Computed values

When AgAu2Al3In (Amm2) is calculated with HSE06, the ΔE<sub>f</sub> is -0.05 eV per atom.
When ZnCu<sub>2</sub>GeS<sub>4</sub> (Ama2, No. 40) is calculated with PBEsol, the mean atomic volume is 18.5 A^3/atom.
We ran rMS-RPBEl on MoTaTi<sub>2</sub>C<sub>3</sub> (P-1, No. 2) (under biaxial strain of +1% in the (010) plane) and found that its DOS within ~0.4 eV of E<sub>F</sub> is 0.423 states/eV per atom.
We ran r2SCAN on C<sub>14</sub>H<sub>8</sub>CuAs<sub>6</sub>O<sub>2</sub> (P-1, No. 2) (P = 3 GPa) and found that its DOS within ~0.4 eV of E<sub>F</sub> is 0.092 states/eV per atom.
When MnRh2In4 (P4/mmm) is calculated with PBEsol, the magnetic moment is 0.00 μB per atom.
Measurements on Sb2S3 (Pnma) find a band gap of 1.72 eV (orthorhombic, 298 K, direct). When orthorhombic Sb<sub>2</sub>S<sub>3</sub> is calculated with HSE06+D3(BJ), the calculated E<sub>g</sub> is 1.80 eV.
We ran rev-vdW-DF2 on hafnium molybdenum tin selenide (HfMoSn2Se8) (C2/m, #12) (-1.5% biaxial strain in the (010) plane) and found that its DOS within ~0.4 eV of E<sub>F</sub> is 0.497 states/eV per atom, its spin polarization near the Fermi level is 6.34 %, its highest spin magnetic moment among all atomic sites is 0.348 Bohr magnetons, its strain energy is 2.880 meV per atom and its mean in-plane normal stress in the tension-positive convention is -1.241 GPa.
We ran r2SCAN+rVV10 on CoNbW<sub>6</sub>Ta<sub>2</sub> (Amm2, No. 38) and found that its ΔE<sub>f</sub> is 0.01 eV per atom.